DFT results

Crystal, System, Method, Remark, Result
(101) surface of α-cristobalite SiO2 with 4.9 Q³ silanols per nm², "reaction O-H* + ZrBr4 → O-ZrBr3* + HBr (first ligand exchange), 1.63 nm² cell", transition-state theory on r²SCAN+rVV10, this method missed its lab check on barriers, log10 of the rate constant (s⁻¹) for reaction from the adsorbed state at 400 °C 7.6
clean Ge(111)-2×2 with adatoms, "reaction InCl3(g) → InCl2* + Cl* (dissociative adsorption; InCl2 goes to the Ge rest atom and Cl to the Ge adatom) at an adatom and the nearest rest atom (bare Ge and bare Ge), 1.66 nm² cell", transition-state theory on r²SCAN+rVV10, this method missed its lab check on barriers; the saddle may be that of another motion, log10 of the rate constant in s⁻¹ from the adsorbed state at 300 °C 9.0; log10 of the rate constant in s⁻¹ from the adsorbed state at 400 °C 9.5; log10 of the rate constant in s⁻¹ from the adsorbed state at 500 °C 9.8